{"compound": "reaction Ni(iPr-amd)* → Ni* + iPr-amd* on Si-terminated NiSi2(111)", "system": "iPr-amd: N,N'-diisopropylacetamidinate", "method": "optB88-vdW//rev-vdW-DF2", "remark": "the same calculation in rev-vdW-DF2 missed its lab check; the surface itself rearranges; the barrier may be too low, as DFT didn't follow the whole path", "activation barrier from the adsorbed reactant [eV]": 1.46}
{"compound": "4-layer stack of BN in Ab Bc Ab Bc stacking", "system": "stacking notation starts at the bottom, capitals mark anions", "method": "DFT (LDA)", "remark": "not checked against measurements", "valence band maximum relative to the vacuum above [eV]": -5.984, "conduction band minimum relative to the vacuum above [eV]": -1.784}
{"compound": "amorphous Al2O3 surface bearing 7.2 OH groups per nm²", "system": "MoCl5 adsorbed on a full inhibitor layer of 1-octanethiol (bound by OctSH + OH* → C8H17S* + H2O; 4.5 per nm²), less one molecule per cell,, 1.11 nm² of surface per supercell", "method": "r2SCAN+rVV10", "remark": "one patch of a glass that a learned potential made; the slab has a lower form", "shortest distance from the molecule's Mo to an inhibitor's S [Å]": 2.41, "height of the precursor's Mo above the undisturbed layer's top heavy atom [Å]": -5.8, "net Bader charge of the adsorbed molecule [e]": -0.50}
{"compound": "bare Ru(0001) versus methylated amorphous SiO2 (a model of SiOCH), with 2.8 Si-CH3 and 1.4 OH per nm²", "system": "initial uptake of bis(ethylcyclopentadienyl)ruthenium after the inhibitor acetylacetone (enol) (100 Pa; a full layer wherever it stays), gas-phase precursor at a pressure of 10 Pa", "method": "transition-state theory on r2SCAN+rVV10 (no better than guessing on published processes)", "remark": "this method missed its lab check on sticking probabilities; first steps on ideal surfaces, not a film's selectivity; one patch of a glass that a learned potential made; the limits are for a further step that takes 1 s or no time; the slab may have a lower form; this approach missed its lab check on selectivity; uptake on Ru(0001) is rough; uptake on SiOCH may be too high", "lower limit of log10 of the uptake rate on Ru(0001) over that on SiOCH (150 °C)": 15.7, "upper limit of log10 of the uptake rate on Ru(0001) over that on SiOCH (150 °C)": 19.6}
{"compound": "ZB Al0.67Sc0.33N containing 8.33% magnesium and 8.33% titanium (cation basis)", "system": "no applied stress, one SQS realization with cell contents Al24Sc16Ti4Mg4N48", "method": "r2SCAN+rVV10", "volume per cation site [Å³]": 23.97}
{"compound": "amorphous SiCN:H with a hydrogen content of 21 at.% (simulation cell Si46N32C26H28)", "system": "reaction Si-N + HF → Si-F + H-N of one molecule with one Si-N bond, at one 1.77 Å bond picked for a low transition state, with the attacked Si bonded to 1 H and 3 N, and the leaving N to 3 Si at angles of 113° and 116° to the bond, before the molecule comes", "method": "r2SCAN+rVV10", "remark": "the glass is a bond-switching model", "Bader charge of the attacked Si [e]": 2.99, "Bader charge of the leaving N [e]": -2.31}
{"compound": "amorphous Si-O-C network in which 9% of the atoms are C and none are H (model stoichiometry Si42C10O64)", "system": "reaction Si-O + H2O → Si-OH + H-O of one molecule with one Si-O bond, breaking one 1.67 Å bond, chosen for its low saddle-point energy, between an attacked Si with 4 O ligands and a leaving O linking 2 Si at an angle of 133°", "method": "r2SCAN on r2SCAN+rVV10 geometries", "remark": "barely checked against measurements; the glass is a bond-switching model; probably about 0.2 eV too low, to judge by coupled cluster on molecules", "transition-state energy (relative to the free gas and the empty glass) [eV]": -0.01}
{"compound": "trigonal tellurium", "system": "Ta_{i} center", "method": "DD-RSH-CAM", "remark": "an unsure finite-size correction; a lower state may be missing; a charge may not be stable; this method missed its lab check on levels", "zero phonon line (hole capture at charge +1) [eV]": 0.29, "relaxation energy (hole capture at charge +1) [eV]": 0.11, "mean phonon energy (hole capture at charge +1) [meV]": 11, "lower bound on the Huang Rhys factor (hole capture at charge +1)": 9.9, "classical barrier to nonradiative capture (hole capture at charge +1) [eV]": 0.07}
{"compound": "monoclinic hafnium(IV) oxide", "system": "C_{i} center, spin-polarized, total moment 0 μB at charge state +2 and 1 μB at charge state +1", "method": "DFT-r2SCAN", "remark": "such barriers missed their lab check, and real ones can be far lower", "Marcus capture barrier (electron capture at charge +2) [eV]": 0.04}
{"compound": "IrNb", "space_group": "Pmma", "system": "r2SCAN-optimized geometry with lattice parameters b < c < a", "method": "r2SCAN + Boltzmann transport with a constant mean free path", "remark": "this method missed its lab check", "apparent carrier density from the size of the mean Hall coefficient at 295 K [×10²² cm⁻³]": 7.54, "Hall mobility at 295 K per nm of mean free path [cm²/(V s)]": 0.995}
{"compound": "the reaction WF5* + AlH3F* → WHF5* + AlH2F* on W(110)", "method": "harmonic transition-state theory on optB88-vdW//rev-vdW-DF2", "remark": "the same calculation in rev-vdW-DF2 missed its lab check on barriers; only an estimate, as no saddle converged; further bonds break past the saddle", "log10 of the forward rate constant in s⁻¹ (200 °C, per site at unit coverages)": 1.8, "log10 of the forward rate constant in s⁻¹ (300 °C, per site at unit coverages)": 3.8, "log10 of the forward rate constant in s⁻¹ (400 °C, per site at unit coverages)": 5.2, "log10 of the backward rate constant in s⁻¹ (300 °C, per site at unit coverages)": 13.1}
{"compound": "AlN (aluminium nitride)", "system": "Ge_{N} center, charge +2, spin 3/2, about C3v symmetry, nucleus: Al with 4 N at 1.86 to 2.11 Å, 1 Ge at 2.44 Å and 3 Al at 2.61 Å, 2.44 Å from the atom with the most spin", "method": "DD-PBE0 on HSE06 geometries", "quadrupole coupling eQVzz/h of ²⁷Al [MHz]": 13.1, "net spin on the atom (in its Voronoi cell) [electrons]": 0.074}
{"compound": "α-cristobalite SiO2(101) with 4.9 Q³ silanols/nm²", "system": "surface O atom (bonded to Si, and to Si of the adsorbate; 0.3 Å below the adsorbate-free surface's top heavy atom) beside the adsorbed product of the step O-SiMe3* + H2O2 → O-SiMe2(OMe)* + H2O (earlier: SiMe3(NMe2) binds at O-H and loses NMe2 as HNMe2), areal coverage of 0.61 per square nanometer", "method": "HSE06 ΔSCF on r2SCAN+rVV10 geometries", "remark": "its lab check passed, but had no case like this; the product may have lower forms", "core-level O 1s binding energy (from the vacuum level of the adsorbate-free surface, calibrated to one measured line) [eV]": 537.62, "core-level O 1s binding-energy shift (relative to the substrate's own line) [eV]": -0.33}
{"compound": "reactant complex of the gas-phase reaction Ru(chd)(CO)2 + B(OH)(OSiH3)2 → RuH(OB(OSiH3)2)(chd)(CO)2", "system": "singlet; second reactant: a molecular model of boron's hydroxyl; surface modeled: silica; chd: 1,3-cyclohexadiene", "method": "ωB97M-V//ωB97X-D3(BJ)", "remark": "not checked against measurements", "enthalpy at 298 K relative to the separated reactants [kJ/mol]": -64.8}
{"compound": "InAs (indium monoarsenide)", "space_group": "F-43m", "system": "Sn_As at the (110) APB, with an in-plane translation away from the ideal structure, q = -1", "method": "HSE06 on r2SCAN geometries", "remark": "not checked against measurements; the reference site may not be converged", "segregation energy (on the site nearest the fault plane, negative if bound) [eV]": -0.544}
{"compound": "gas-phase abstraction Ru(dmpd)2 + CH3 → Ru(CH3C(CH2)CHC(CH2)CH2)(dmpd) + CH4", "system": "dmpd: 2,4-dimethylpentadienyl", "method": "ωB97X-D3(BJ)", "reaction entropy at 298 K and 1 bar [J/(mol K)]": 8.5, "zero-point contribution to the reaction enthalpy [kJ/mol]": 3.4}
{"compound": "the gas-phase protolysis MoO2Br2 + HI → MoO2BrI + HBr", "method": "transition-state theory with Eckart tunneling on ωB97M-V//ωB97X-D3(BJ)", "remark": "this method missed its lab check on rates", "log10 of the reaction probability per collision (100 °C, high-pressure limit)": -13.0, "log10 of the reaction probability per collision (200 °C, high-pressure limit)": -11.0, "log10 of the reaction probability per collision (300 °C, high-pressure limit)": -9.8, "log10 of the reaction probability per collision (400 °C, high-pressure limit)": -8.8}
{"compound": "SbO2Br → SbOBr + O (gas phase)", "method": "ωB97M-V//ωB97X-D3(BJ)", "remark": "not checked against measurements", "bond dissociation energy at 0 K [eV]": 2.10}
{"compound": "Ga2O3 (gallium sesquioxide)", "space_group": "C2/m", "system": "isostructural with β-Ga2O3, a > c > b, 104° between a and c, shear plane (100), shear direction [00-1], remaining stresses relaxed", "method": "DFT-r2SCAN", "strain normal to the plane (at 21% shear strain) [%]": 2.3, "strain normal to the plane (at 21.9% shear strain) [%]": 3.2}
{"compound": "Sc-doped SrHfO3 perovskite with 1 Sc on Hf sites and 1 interstitial hydrogen per 8 f.u.", "system": "minimum-energy configuration among those sampled, fully optimized, P1 symmetry, a ≤ b ≤ c in pseudocubic notation", "method": "DFT (LDA)", "remark": "not checked against measurements", "lattice constant a [Å]": 4.027, "lattice constant b [Å]": 4.045, "lattice constant c [Å]": 4.045, "volume per formula unit [Å³]": 65.88, "mean bond angle at the anions that join octahedra [degrees]": 155.1, "largest deviation of a cell angle from 90° [degrees]": 0.7}
{"compound": "gas-phase dissociation EtPO3H2 → CH3CH2PO2OH + H", "system": "parent molecule: ethylphosphonic acid", "method": "r2SCAN-D4//ωB97X-D3(BJ)", "remark": "not checked against measurements", "bond dissociation energy at 0 K [eV]": 4.43}
{"compound": "aqueous reaction NH3 + Ga(OH)2(NHGa(OH)2(H2O))(H2O) → Ga(OH)2(NH2)(H2O) + Ga(OH)2(NH2)(H2O)", "system": "non-ionized species at 1 mol·L⁻¹ in pure water, solvent not modeled explicitly", "method": "ωB97M-V/SMD//B3LYP-D4", "remark": "checked against only a few measurements", "Gibbs energy of reaction at 25 °C [kJ/mol]": -52.2, "electronic energy of reaction [kJ/mol]": -35.0}
{"compound": "clean (0001) surface of ruthenium", "system": "reaction SiH4 → SiH3* + H*, A = 1.01 nm², P = 10 Pa", "method": "transition-state theory on rev-vdW-DF2//r2SCAN+rVV10", "remark": "this method missed its lab check on sticking probabilities; a lower, reacted state exists; an upper limit; no saddle was found; other bonds change too", "log10 of the net rate per site in s⁻¹, ignoring competing reactions (150 °C)": 4.7, "log10 of the net rate per site in s⁻¹, ignoring competing reactions (250 °C)": 4.6, "log10 of the net rate per site in s⁻¹, ignoring competing reactions (350 °C)": 4.6, "log10 of the net rate per site in s⁻¹, ignoring competing reactions (450 °C)": 4.5}
{"compound": "Si(100)-(2×1), with one Cl on each dimer atom", "system": "etch step (*Si)2(*SiCl)SiCl + MeOH(g) → (*Si)2(*SiCl)Si(OCH3) + HCl(g) (MeOH replacing Cl), 1.18 nm² cell", "method": "RPBE//r2SCAN+rVV10", "remark": "not checked against measurements", "adsorption energy before reaction (negative if bound) [eV]": 0.07, "reaction energy (from the separated reactants to the separated products) [eV]": 0.20, "reaction energy (from the separated reactants to the adsorbed products, before desorption) [eV]": 1.07, "desorption energy of the gaseous product [eV]": -0.88}